DFT results

At the G0W0@r²SCAN + r²SCAN+rVV10 relaxation energies level, Gd on W's site in 2H-WS2 in P63/mmc (remark: the carriers may be the host's own; not converged with the cell's size; not checked against measurements; 4f levels left out) shows a charge-state transition level (-1/-2) referenced to the VBM of 0.94 eV.

At the HSE level, platinum incorporated on the germanium sublattice in zinc-blende GeSi (remark: spin-orbit coupling matters here, and is left out; less sure for a partly filled d or f shell; a charge may not be stable) shows a charge-state transition level (-1/-2) referenced to the VBM of 1.02 eV and a charge-state transition level (-1/-2) under the CBM of 0.07 eV.

According to DD-RSH-CAM, interstitial Cr in HfZrO4 in Cmmm (remark: a lower state may be missing; less sure for a partly filled d or f shell; this method missed its lab check) has a charge-state transition level (+4/+3) referenced to the VBM of 0.76 eV, a charge-state transition level (+4/+3) under the CBM of 5.69 eV, a charge-state transition level (+3/+2) referenced to the VBM of 4.32 eV, a charge-state transition level (+3/+2) under the CBM of 2.13 eV, a charge-state transition level (+2/+1) referenced to the VBM of 5.46 eV and a charge-state transition level (+2/+1) under the CBM of 0.99 eV.

According to dielectric-dependent range-separated hybrid r²SCAN, OH on P's site in free-standing monolayer phosphorene (remark: such values missed their lab check) has a charge-state transition level (0/-1) referenced to the VBM of 2.35 eV, a charge-state transition level (0/-1) under the CBM of -0.20 eV and an absolute (0/-1) transition level (vacuum level = 0) of -3.41 eV.

At the DD-RSH-CAM level, interstitial C in monoclinic ZrO2 in P21/c (remark: a lower state may be missing; this method missed its lab check) shows a charge-state transition level (+4/+2) referenced to the VBM of 3.15 eV, a charge-state transition level (+4/+2) under the CBM of 3.14 eV, a charge-state transition level (+2/0) referenced to the VBM of 4.43 eV and a charge-state transition level (+2/0) under the CBM of 1.86 eV.

According to DD-r²SCAN, B on Si's site next to interstitial F in 4H-SiC in P63mc (in its lowest form at each charge) (remark: the pair may not be bound; its two charges lie on unlike sites or axes; not checked against measurements) has a charge-state transition level (0/-2) referenced to the VBM of 2.29 eV, a pressure coefficient of ε(0/-2) − E_V of -2 meV/GPa and a pressure derivative of the (0/-2) level depth below the conduction-band minimum of 5 meV/GPa.

At the r²SCAN level, a ruthenium interstitial defect in monoclinic HfO2 (net spin 0 μB at charge 0 and 1 μB at charge -1, in a metastable form at charge 0) (remark: one charge is never the lowest (negative U); this method missed its lab check) shows a charge-state transition level (0/-1) referenced to the VBM of 3.55 eV and a charge-state transition level (0/-1) under the CBM of 1.04 eV.

At the r²SCAN with HSE06 band edges + a hydrogenic model with r²SCAN's band mass level, a magnesium interstitial defect in wurtzite GaN (remark: a lower state may be missing; the host's gap may be too narrow) shows a charge-state transition level (+2/+1) referenced to the VBM of 3.10 eV, a charge-state transition level (+2/+1) under the CBM of 0.11 eV, a charge-state transition level (+1/0) referenced to the VBM of 3.19 eV and a charge-state transition level (+1/0) under the CBM of 0.03 eV.

According to dielectric-dependent range-separated hybrid r²SCAN, an adatom of Bi on free-standing monolayer 1T-ZrS2 (remark: such values missed their lab check) has a charge-state transition level (0/-1) referenced to the VBM of 2.45 eV, a charge-state transition level (0/-1) under the CBM of 0.41 eV and an absolute (0/-1) transition level (vacuum level = 0) of -5.05 eV.

According to G0W0@r²SCAN + r²SCAN relaxation energies, P on B's site in Al7BN8 in Cm (an ordered alloy) (remark: the host's gap may be too narrow; not converged with the cell's size; not checked against measurements) has a charge-state transition level (+2/0) referenced to the VBM of 3.68 eV and a charge-state transition level (0/-2) referenced to the VBM of 4.48 eV.

According to HSE, the complex formed by the silicon self-interstitial and a substitutional indium impurity in c-Si (in its lowest form at each charge) has a charge-state transition level (+1/0) referenced to the VBM of 1.10 eV, a pressure coefficient of ε(+1/0) − E_V of -6 meV/GPa and a pressure derivative of the (+1/0) level depth below the conduction-band minimum of -12 meV/GPa.

According to HSE, an aluminum interstitial defect in cubic diamond (C) (remark: a lower state may be missing; the host's gap may be too narrow; this method missed its lab check) has a charge-state transition level (+3/+2) referenced to the VBM of 0.63 eV, a charge-state transition level (+3/+2) under the CBM of 4.66 eV, a charge-state transition level (+2/+1) referenced to the VBM of 1.58 eV, a charge-state transition level (+2/+1) under the CBM of 3.71 eV, a charge-state transition level (+1/0) referenced to the VBM of 1.97 eV and a charge-state transition level (+1/0) under the CBM of 3.33 eV.

According to HSE, palladium incorporated on the silicon sublattice in beta-Si3N4 (remark: less sure for a partly filled d or f shell; the host's gap may be too narrow) has a charge-state transition level (-2/-3) referenced to the VBM of 3.97 eV, a charge-state transition level (-2/-3) under the CBM of 1.79 eV, a charge-state transition level (-3/-4) referenced to the VBM of 4.57 eV and a charge-state transition level (-3/-4) under the CBM of 1.20 eV.

At the DD-RSH-CAM level, arsenic incorporated on the molybdenum sublattice in 2H-MoTe2 in P63/mmc, no. 194 (remark: a charge may not be stable; this method missed its lab check) shows a charge-state transition level (-1/-2) referenced to the VBM of 0.92 eV and a charge-state transition level (-1/-2) under the CBM of 0.22 eV.

At the DD-RSH-CAM level, vanadium (V, which isn't a vacancy) on Zr's site in Pb2ZrTiO6 in R3m (remark: less sure for a partly filled d or f shell; this method missed its lab check) shows a charge-state transition level (+1/0) referenced to the VBM of 1.52 eV, a charge-state transition level (+1/0) under the CBM of 2.87 eV, a charge-state transition level (0/-1) referenced to the VBM of 2.09 eV and a charge-state transition level (0/-1) under the CBM of 2.30 eV.

At the r²SCAN with HSE06 band edges + a polaron self-interaction correction level, sodium incorporated on the silicon sublattice in alpha-quartz SiO2 in P3221, no. 154 (remark: an unsure finite-size correction; a charge may not be stable; the host's gap may be too narrow; the carriers probably lie mostly on the host's atoms) shows a charge-state transition level (-2/-3) referenced to the VBM of 5.57 eV and a charge-state transition level (-2/-3) under the CBM of 2.23 eV.

According to r²SCAN+rVV10 with HSE06 band edges, ruthenium incorporated on the hafnium sublattice in 1T-HfS2 in P-3m1, no. 164 (remark: less sure for a partly filled d or f shell) has a charge-state transition level (+1/0) referenced to the VBM of 0.31 eV, a charge-state transition level (+1/0) under the CBM of 1.54 eV, a charge-state transition level (0/-1) referenced to the VBM of 0.69 eV, a charge-state transition level (0/-1) under the CBM of 1.16 eV, a charge-state transition level (-1/-2) referenced to the VBM of 1.18 eV and a charge-state transition level (-1/-2) under the CBM of 0.68 eV.

At the DD-r²SCAN level, the complex formed by an oxygen-site vacancy and aluminum incorporated on the lanthanum sublattice in A-type La2O3 (in its lowest form at each charge) (remark: not checked against measurements) shows a charge-state transition level (+2/+1) referenced to the VBM of 4.16 eV, a pressure coefficient of ε(+2/+1) − E_V of 0 meV/GPa and a pressure derivative of the (+2/+1) level depth below the conduction-band minimum of 3 meV/GPa.

At the r²SCAN+rVV10 + SOC level, O_Sn in free-standing monolayer SnO (remark: the same atoms are lower as another defect; such values missed their lab check) shows a charge-state transition level (-1/-2) referenced to the VBM of 1.83 eV, a charge-state transition level (-1/-2) under the CBM of 1.58 eV and an absolute (-1/-2) transition level (vacuum level = 0) of -4.03 eV.

At the r²SCAN level, Ru interstitial in a-La2Si2O7 (mean over cells' lowest sites) (remark: not checked against measurements; a learned potential made the glass) shows a charge-state transition level (+4/+3) referenced to the VBM of 1.01 eV, a charge-state transition level (+3/+2) referenced to the VBM of 1.59 eV, a charge-state transition level (+2/+1) referenced to the VBM of 2.57 eV, a charge-state transition level (+1/0) referenced to the VBM of 2.83 eV and a charge-state transition level (0/-1) referenced to the VBM of 3.61 eV.

According to r²SCAN+rVV10 + SOC, interstitial chromium within the layer of free-standing single-layer 2H-MoSe2 (remark: the same atoms are lower as another defect; such values missed their lab check) has a charge-state transition level (0/-1) referenced to the VBM of 1.38 eV, a charge-state transition level (0/-1) under the CBM of 0.08 eV and an absolute (0/-1) transition level (vacuum level = 0) of -4.10 eV.

At the DD-r²SCAN level, an indium-site vacancy in c-In2O3 (on the In site with 6 O neighbours at a mean 2.19 Å, net spin 2 μB at charge +1 and 1 μB at charge 0) (remark: the same atoms are lower as another defect) shows a charge-state transition level (+1/0) referenced to the VBM of 1.41 eV and a charge-state transition level (+1/0) under the CBM of 2.11 eV.

According to r²SCAN+rVV10, substitutional defect La_Mo in an unsupported 2H-MoS2 sheet one monolayer thick (remark: such values missed their lab check) has a charge-state transition level (-1/-2) referenced to the VBM of 1.81 eV, a charge-state transition level (-1/-2) under the CBM of -0.04 eV and an absolute (-1/-2) transition level (vacuum level = 0) of -4.35 eV.

According to r²SCAN+rVV10 with HSE06 band edges, Zr on As's site in As2Se3 in C2/m (on the 4i site with 6 Se neighbours at a mean 2.68 Å) (remark: less sure for a partly filled d or f shell; this method missed its lab check) has a charge-state transition level (+1/-1) referenced to the VBM of 0.80 eV and a charge-state transition level (+1/-1) under the CBM of 0.26 eV.

According to r²SCAN+rVV10 with HSE06 band edges + a polaron self-interaction correction, sodium incorporated on the aluminum sublattice in In3AlAs4 in P-43m, no. 215 (an ordered alloy) (remark: spin-orbit coupling matters here, and is left out; not converged with the cell's size; may be too deep; a charge may not be stable) has a charge-state transition level (-1/-2) referenced to the VBM of 0.61 eV and a charge-state transition level (-1/-2) under the CBM of 0.43 eV.

At the HSE level, silver incorporated on the gallium sublattice in InGaZnO4 in P2/m, no. 10 (with its cations ordered, net spin 0 μB at charge 0 and 1 μB at charge -1) shows a charge-state transition level (0/-1) referenced to the VBM of 1.54 eV and a charge-state transition level (0/-1) under the CBM of 1.48 eV.

According to DD-RSH-CAM + a hydrogenic model with r²SCAN's band mass, a lithium interstitial defect in rutile GeO2 (remark: a lower state may be missing; the host's gap may be too wide; this method missed its lab check) has a charge-state transition level (+1/0) referenced to the VBM of 5.21 eV and a charge-state transition level (+1/0) under the CBM of 0.02 eV.

According to r²SCAN+rVV10, the (SH)_Se substitutional defect in an isolated InSe monolayer (remark: depends on the cell's size; one charge is never the lowest in HSE06 (negative U); such values missed their lab check) has a charge-state transition level (0/-1) referenced to the VBM of 1.18 eV, a charge-state transition level (0/-1) under the CBM of 0.89 eV and an absolute (0/-1) transition level (vacuum level = 0) of -5.09 eV.

At the HSE level, interstitial W in h-BN in P63/mmc (remark: a lower state may be missing; spin-orbit coupling matters here, and is left out; less sure for a partly filled d or f shell; a charge may not be stable; the host's gap may be too narrow; this method missed its lab check) shows a charge-state transition level (+3/+2) referenced to the VBM of 0.01 eV and a charge-state transition level (+3/+2) under the CBM of 5.50 eV.

According to r²SCAN+rVV10 with HSE06 band edges, interstitial Al in ZnTe in F-43m (remark: a lower state may be missing; the guest may have taken a host atom's site; spin-orbit coupling matters here, and is left out) has a charge-state transition level (+2/+1) referenced to the VBM of 0.57 eV and a charge-state transition level (+2/+1) under the CBM of 1.75 eV.

At the r²SCAN level, a gallium-site vacancy in beta-Ga2O3 (on the Ga site with 4 O neighbours at a mean 1.84 Å, net spin 2 μB at charge -1 and 1 μB at charge -2, in a metastable form at charge -2) (remark: one charge is never the lowest (negative U); this method missed its lab check) shows a charge-state transition level (-1/-2) referenced to the VBM of 1.35 eV and a charge-state transition level (-1/-2) under the CBM of 1.68 eV.

At the dielectric-dependent range-separated hybrid r²SCAN level, Sb atom adsorbed on the surface of a freestanding 1T-SnS2 monolayer (remark: such values missed their lab check) shows a charge-state transition level (+2/+1) referenced to the VBM of 1.20 eV, a charge-state transition level (+2/+1) under the CBM of 2.39 eV, an absolute (+2/+1) transition level (vacuum level = 0) of -6.83 eV, a charge-state transition level (0/-1) referenced to the VBM of 3.06 eV, a charge-state transition level (0/-1) under the CBM of 0.52 eV and an absolute (0/-1) transition level (vacuum level = 0) of -4.97 eV.